monoclinic B3N8P3 in Pm | r2SCAN meta-GGA | bulk modulus K: 255 GPa
rhombohedral CoCrO3 in R3c, transition: Curie | r2SCAN+rVV10 fit to orders, Monte Carlo | Curie temperature from energy mapping: 128 K
orthorhombic Ba5BiGeIr in Fmmm | r2SCAN meta-GGA | formation enthalpy: -0.66 eV/atom
FeW2O6 in P42/mnm | r2SCAN meta-GGA | net magnetization: 0.00 μB per atom
GdMg3Tl4 in P4/mmm | r2SCAN meta-GGA | formation enthalpy: -0.15 eV/atom
tetragonal CuLaSi2Zn4 in P4/mmm | r2SCAN meta-GGA | D_calc: 6.28 g/cc | energy relative to competing phases: 37 meV per atom | crystal binding energy relative to isolated atoms: 3.23 eV/atom | electronic DOS g(EF): 0.22 per eV per atom
rhombohedral Au3Cs2IS2 in R-3m | GGA-PBE | net magnetization: 0.00 μB per atom
orthorhombic Ac2Ni2Sn in Immm | r2SCAN meta-GGA | D_calc: 9.38 g/cc | energy relative to competing phases: 86 meV per atom | crystal binding energy relative to isolated atoms: 4.34 eV/atom | electronic DOS g(EF): 0.54 per eV per atom